Simulation summary

wurtzite AlN [P63mc], Sr on Al's site, net spin 2 μB at charge +1 and 1 μB at charge 0
functional: HSE06 hybrid DFT
ΔQ in the one-dimensional configuration coordinate diagram (+1/0): 1.95 amu^½ Å
max. atomic displacement, +1/0: 0.16 Å